Computed values

[DFT-HSE06] tetragonal Mg₄Ag₃In in P4/mmm, No. 123: volume per atom = 19 Å3/atom